Computed values

A complex of N at the O position and Li at the Mg position in MgO (charge +1, spin 1/2, about C1 symmetry, nucleus: O with 5 Mg at 2.02 to 2.07 Å and 1 Li at 2.22 Å, 2.74 Å from the atom with the most spin) was studied in PBEsol on HSE06 geometries (remark: this charge is never the stable one), where its isotropic ¹⁷O hyperfine coupling a equals -1.63 MHz, its axial ¹⁷O hyperfine coupling b (A∥ = a + 2b) equals -4.55 MHz, its quadrupole coupling eQVzz/h of ¹⁷O equals 1.03 MHz and its net spin on the atom (in its Voronoi cell) equals 0.027 electrons.